Calculated properties

According to LAK on r2SCAN geometries, an In atom (neighbours O at 2.05, 2.05, 2.06 and 2.18 Å; nearest metal In at 3.16 Å; 2.43 Å from the defect) at an O vacancy (charge +2; the missing O was bonded to 4 In; nearest metals In at 2.4 Å, In at 2.4 Å, In at 2.5 Å, In at 2.6 Å and Zn at 3.7 Å) in a-InZnO (In:Zn = 5:1) (remark: such values missed their lab check, which had only other elements; a learned potential made the glass) has a quadrupole coupling C_Q of ¹¹⁵In of 298 MHz and a field-gradient asymmetry η of 0.16.
At the LAK on r2SCAN geometries level, an In atom (bonded to 5 O; 4.00 Å from the defect) at interstitial H (charge +1; as a hydroxyl; nearest metals In at 2.4 Å, Zn at 2.6 Å, In at 2.6 Å, In at 2.9 Å and Ga at 3.0 Å) in amorphous phase of In-Ga-Zn-O with 3:1:1 cation stoichiometry (remark: such values missed their lab check, which had only other elements; a learned potential made the glass) shows a quadrupole coupling C_Q of ¹¹⁵In of 114 MHz.
At the HSE06 on r2SCAN geometries level, an In atom (bonded to 5 O at 2.10 to 2.21 Å) (the higher in coupling of 2 such) in amorphous phase of In-Ga-Zn-O with 10:1:1 cation stoichiometry (defect-free, quenched sample 7) (remark: such values missed their lab check, which had only other elements; a learned potential made the glass) shows a quadrupole coupling C_Q of ¹¹⁵In of 282 MHz.
According to DFT-r2SCAN, an In atom (bonded to 5 O; 3.67 Å from the defect) at an O vacancy holding two H (charge +2; as one H on metal and a hydroxyl; the missing O was bonded to 4 In; nearest metals In at 2.2 Å, In at 2.2 Å, In at 2.2 Å, In at 2.7 Å and In at 3.8 Å) in a-InGaO (In:Ga = 3:1) (remark: such values missed their lab check, which had only other elements; a learned potential made the glass) has a quadrupole coupling C_Q of ¹¹⁵In of 231 MHz and a field-gradient asymmetry η of 0.62.